Crystal; Space group; Theory; Energy of formation [eV per atom]
FrAgF4; Immm; r2SCAN; -1.9
Ca2MgBi2; P21/c; r2SCAN+rVV10; -0.9
Th3HgC; Pm-3m; r2SCAN; -0.3
C22H16N2O2; P-1; r2SCAN+rVV10; -0.1
WCoNi4; C2/m; r2SCAN; 0.0
Li3Y2PuS6; C2/m; r2SCAN; -2.0
Ag2TcI6; R-3; r2SCAN+rVV10; -0.2
SrIn(BO3)2; R-3; r2SCAN; -2.4
PuGa3; R-3m; r2SCAN; -0.5
Zr3Fe4As4; Pm; r2SCAN; -0.6
InAlSe2; Cm; r2SCAN+rVV10; -0.8
Ag4Al3; Cm; r2SCAN; 0.0
RbNpCl2F6; Immm; r2SCAN+rVV10; -2.8
Ba2TaOS3; Immm; r2SCAN; -2.3
BiCr2SbO8; Cmmm; r2SCAN+U; -1.8
K3NaPa2Te6; C2/m; r2SCAN+rVV10; -1.3
C8H20N2NiO6; P21/c; r2SCAN+rVV10; -0.5
Ba2Co2Ge2C; P-1; r2SCAN; -0.3
LiFePuO6; P42nm; r2SCAN+U; -1.9
ScZrAu6; Pmm2; r2SCAN; -0.6
Na2CaMgSb2; Pmc21; r2SCAN+rVV10; -0.8
Ca3Ni4As4; Pmmm; r2SCAN; -0.8
Na3Tc2O6; C2/m; r2SCAN; -1.8
CsAuThSe3; Cmcm; r2SCAN+rVV10; -1.5